First-principles data

Formula  Space group  Method  Result
C2GaHf4S  P-6m2  r²SCAN  average QTAIM atomic volume of Hf 13.0 Å³; average QTAIM atomic volume of Ga 24.1 Å³; average QTAIM atomic volume of C 14.1 Å³; average QTAIM atomic volume of S 20.1 Å³
C24H22Br6N4O2Pt  P-1  r2SCAN+rVV10  stiffness matrix element C44 9.7 GPa; stiffness matrix element C55 10.4 GPa; stiffness matrix element C66 6.0 GPa; stiffness matrix element C14 -2.5 GPa; stiffness matrix element C15 0.5 GPa; stiffness matrix element C16 0.8 GPa
LiAgH2F8  P-1  r2SCAN+rVV10  average QTAIM atomic volume of Li 3.0 Å³; average QTAIM atomic volume of Ag 9.7 Å³; average QTAIM atomic volume of H 1.3 Å³; average QTAIM atomic volume of F 14.5 Å³
La2Si2Y  P4/mbm  r²SCAN  imaginary dielectric function ε2 (interband only) at 3 eV 13; imaginary dielectric function ε2 (interband only) at 5 eV 6.3
Ca2Rh2Zn  C2/c  r²SCAN  electric field gradient (EFG) Vzz at zinc nuclei -6.04 ×10²¹ V/m²; ηQ(Zn) 0.51; magnitude of e²qQ/h at the Zn site 17.8 MHz; highest-frequency Zn NQR line 5.11 MHz
NPdZr3  Cmcm  r²SCAN  average Zr Bader charge 1.37 e; average Pd Bader charge -2.14 e; average N Bader charge -1.99 e
C36H16F10O2  P-1  r2SCAN+rVV10  average C Bader charge 0.22 e; average H Bader charge 0.08 e; average O Bader charge -1.15 e; average F Bader charge -0.68 e
Th2PtP2  P63/mmc  r²SCAN  imaginary dielectric function ε2 (interband only) at 3 eV 9.9; imaginary dielectric function ε2 (interband only) at 5 eV 13
BiHfNbO6  P42nm  r²SCAN  minimum niobium–oxygen bond distance d_min 1.96 Å; minimum hafnium–oxygen bond distance d_min 2.08 Å; minimum bismuth–oxygen bond distance d_min 2.28 Å
Mn2PdCuSb2  R3m  r²SCAN  bulk resistivity times mean free path along the axis where the product is largest 24.3 ×10⁻¹⁶ Ω m²; current spin polarisation P 94 %
Ag2Cl2F  Cc  r²SCAN  ΔHf -0.8 eV/atom
F3FeI  P21/c  r2SCAN+U  number of 3d electrons per iron atom in filled states 5.6; band center ε_3d − E_VBM of occupied Fe states -7.36 eV; number of 5p electrons per iodine atom in filled states 4.8; band center ε_5p − E_VBM of occupied I states -1.79 eV; number of 2p electrons per fluorine atom in filled states 5.7; band center ε_2p − E_VBM of occupied F states -4.70 eV
As3CS3Sc8  R-3m  r²SCAN  bulk resistivity times mean free path along the axis where the product is largest 25.6 ×10⁻¹⁶ Ω m²
H2KPS2  C2/c  r²SCAN  cell volume per atom 22 Å3/atom
AgCl6Co2K  C2/c  r2SCAN+U+rVV10  VB1–VB2 splitting in the spin channel of the VBM 0.03 eV
CaF6GaIn  P312  r²SCAN  ∂Eg/∂p -240 meV/GPa; theoretical slope of Eg versus the natural logarithm of volume 6.41 eV; theoretical V(∂Eg^dir/∂V) 5.86 eV; bulk modulus of elasticity 26.7 GPa
Si4Y3  Cmcm  r²SCAN  number of 4d electrons per yttrium atom in filled states 2.2; barycentre of the filled part of the Y 4d band referenced to the Fermi energy -2.28 eV; number of 3p electrons per silicon atom in filled states 2.9; barycentre of the filled part of the Si 3p band referenced to the Fermi energy -3.00 eV
GaSnIrS2  Cm  r²SCAN  ΔHf -0.6 eV/atom
AsBa2Ge3Pt4  P-4m2  r²SCAN  theoretical SOC-corrected band gap 0.00 eV
Ba3MgO9Pt2  P-3m1  r²SCAN  minimum platinum–oxygen bond distance d_min 1.95 Å; minimum magnesium–oxygen bond distance d_min 2.09 Å; minimum barium–oxygen bond distance d_min 2.86 Å
HNpSi  Cmcm  r²SCAN  number of 6d electrons per neptunium atom in filled states 2.4; barycentre of the filled part of the Np 6d band referenced to the Fermi energy -3.68 eV; number of 5f electrons per neptunium atom in filled states 4.1; barycentre of the filled part of the Np 5f band referenced to the Fermi energy -1.11 eV; number of 3p electrons per silicon atom in filled states 2.7; barycentre of the filled part of the Si 3p band referenced to the Fermi energy -3.28 eV
C10H12Br4N2Pb  C2/m  r2SCAN+rVV10  bulk/shear modulus ratio 3.45; speed of longitudinal sound waves 2.96 km/s; vt 1.35 km/s; mean acoustic wave velocity 1.53 km/s; θD 193 K; minimal lattice thermal conductivity (k_min) 0.57 W m⁻¹ K⁻¹
LaPd2Sn3  Pbcm  r²SCAN  density of states at the Fermi level with spin-orbit coupling 0.38 per eV per atom
CaLaRh4  F-43m  r²SCAN  real part of the dielectric function at 633 nm -14; imaginary part of the dielectric function at 633 nm 19